Calculated properties

homogeneous gas reaction TiCl4 + CH3 → TiCl3 + CH3Cl (abstraction route); PBE0-D3(BJ)//ωB97X-D3(BJ) (remark: the same calculation in ωB97M-V missed its lab check on activation energies); H(TS) − H(separated reactants) at 298 K on the doublet (S = 1/2) surface: 28.0 kJ/mol
amorphous gallium-zinc oxide (1:5 Ga:Zn), Zn atom (bonded to 4 O; 3.66 Å from the defect) at interstitial H (charge -1; as H on metal; nearest metals Ga at 1.6 Å, Zn at 2.0 Å, Zn at 2.8 Å, Zn at 2.9 Å and Zn at 3.1 Å); DFT-r2SCAN (remark: not checked against measurements; a learned potential made the glass; usually not the lowest form at this charge; includes a lasting rearrangement of the glass; without the cell's charged background, about 0.2 eV higher per unit of positive charge; with the core hole its sign may differ); initial-state chemical shift of the Zn 1s binding energy from its mean in the defect-free film: -0.08 eV; Zn 1s binding energy shift in the initial-state approximation, relative to the same atom without the defect: -0.05 eV
orthorhombic RbHg2 (Imma, no. 74), r2SCAN structure, axes a < b < c; LAK + Boltzmann transport with a constant relaxation time (remark: the same calculation in r2SCAN missed its lab check on Hall coefficients for a constant mean free path); ordinary low-field Hall coefficient RH for B ∥ a at 295 K (negative for electrons): -5.78 ×10⁻¹⁰ m³/C; ordinary Hall coefficient for B ∥ b and ωcτ ≪ 1 at 295 K (RH < 0 for electrons): -8.10 ×10⁻¹⁰ m³/C; RH (ordinary, B → 0, B ∥ c, T = 295 K, negative if electron-like): -3.83 ×10⁻¹⁰ m³/C; ordinary Hall effect (OHE) coefficient averaged over orientations at 295 K (weak field, negative for electrons): -5.90 ×10⁻¹⁰ m³/C
zinc-blende aluminum arsenide (F-43m, no. 216), As-site O, charge +1, atom: As with 4 Al at 2.39 to 2.49 Å, 4.6 Å from the defect; r2SCAN ΔSCF (remark: such values missed their lab check); ΔBE(As 3d) vs. defect-free bulk: 0.50 eV; initial-state term of ΔEB(As 3d) (defective minus perfect crystal): 0.52 eV; ΔEB(As 3d) due to final-state effects (vs. the pristine host): -0.02 eV
MIM structure with a monoclinic HfO2(010) dielectric, TiN(001) electrodes and 3.7 × 10¹⁴ cm⁻² of excess O, Ti atom (bonded to 2 O at 1.88 to 2.03 Å and 5 N at 2.11 to 2.56 Å; bonded to the added O; 0.4 Å outside the electrode's outer plane) at interstitial O (1.7 Å into the monoclinic HfO2(010) from the electrode's outer plane) in a stack; PBEsol ΔSCF on r2SCAN geometries (remark: atoms' shifts narrowly missed their lab check; one small model of the interface; includes a wider rearrangement of the stack); Ti 2p3/2 CEBE (zero at EF, scale calibrated to one measured line): 456.61 eV; EB(Ti 2p) − mean EB(Ti 2p, defect-free electrode interior): 1.18 eV; Ti 2p core-level shift in the initial-state approximation, relative to the average for atoms inside the electrode in the absence of the defect: 1.21 eV; final-state contribution to the Ti 2p core-level shift relative to the mean line inside the electrode without the defect: -0.03 eV
amorphous TiO2 surface with an OH density of 4.1 nm⁻², TiCl4 adsorbed on a full inhibitor layer of acetic acid (bound by AcOH + OH* → C2H3O2* + H2O; 4.1 per nm²), less one molecule per cell,, 1.46 nm² cell; transition-state theory on HSE06-D3(BJ)//r2SCAN+rVV10 (remark: not checked against measurements; one patch of a glass that a learned potential made; with estimated vibrations); Arrhenius activation energy Ea,des for desorption of the intact molecule, T = 250 °C: 0.97 eV; common logarithm of k_des in s⁻¹ for the molecularly adsorbed species leaving intact at 150 °C: 6.0; common logarithm of k_des in s⁻¹ for the molecularly adsorbed species leaving intact at 250 °C: 8.2; common logarithm of k_des in s⁻¹ for the molecularly adsorbed species leaving intact at 350 °C: 9.7
RuO4 adsorbed on Ru(0001) precovered with 5.9 O per nm², 1.02 nm² cell; r2SCAN+rVV10//rev-vdW-DF2 (remark: the same calculation in rev-vdW-DF2 missed its lab check on clean surfaces; a bond is so stretched that an adsorbate may be little more than its pieces; an adsorbed state may be short-lived; a ligand has nearly left the adsorbed molecule); energy of adsorption (negative = exothermic): -4.14 eV
HfO2 on (0001)-oriented GaN, O atom (bonded to 5 Hf at 2.14 to 2.74 Å; 3.2 Å into the amorphous HfO2 from the interface at the N face (000-1) of GaN) in a stack; DFT-HSE06 (remark: one small model of the interface); q_O (IAO, ground state): -0.82 e
organosilicate glass (SiCOH) with one methyl group to each Si (modelled as Si22C22O33H66), one triplet O2 molecule, at one cell's bottleneck, centred 1.19 Å from the nearest atom of the undisturbed glass, closest contact O to H 2.53 Å; r2SCAN on r2SCAN+rVV10 geometries (remark: not checked against measurements; the glass is a bond-switching model; the search can miss sites where the gas takes an electron or reacts; what the saddle joins is unconfirmed; one of the path's saddles is unconfirmed, so the barrier may be too low; the top is approximate, as no saddle converged); permeation activation energy EP (maximum along the most favorable pathway through the glass, measured from the free gas): 0.28 eV; energy barrier for diffusion along the easiest path through the glass (highest point minus lowest-energy site): 0.32 eV
hydrogenated amorphous silicon carbonitride (SiCN:H) with 39% H (modelled as Si36N22C28H54), reaction Si-CH3 + CH3OH → Si-OCH3 + CH4 of one molecule with one Si-CH3 bond, at one 1.86 Å bond picked as typical, with the attacked Si bonded to 3 N and 1 C, and the leaving C to 3 H and 1 Si at angles of 109°, 112° and 113° to the bond, with the molecule beside it, before it reacts; r2SCAN+rVV10 (remark: the glass is a bond-switching model); distance between the attacked Si and the leaving C: 1.87 angstrom; Si–O_mol distance at the attacked Si: 4.26 angstrom; distance d(O–H) between the molecule's O and the H being transferred: 0.97 angstrom; r(leaving C···transferred H): 4.19 angstrom
the gas-phase dissociative electron attachment e⁻ + YFCl2 → YCl2 + F⁻; PBE0-D3(BJ)//ωB97X-D3(BJ) (remark: not checked against measurements); thermochemical threshold at 0 K: 3.41 eV
reaction MoSCl4(g) + e⁻ → MoCl4⁺(g) + S(g) + 2e⁻; ωB97M-V//ωB97X-D3(BJ) (remark: not checked against measurements); thermochemical threshold at 0 K: 11.40 eV